Computed values

V at the Σ19 (116)[1-10] STGB in bcc Mo, solute at the most compressed Mo site of the GB, 1 atom per 0.61 nm² by r²SCAN (remark: this method missed its lab check) => segregation energy from a substitutional site in bulk Mo (negative if bound) -0.30 eV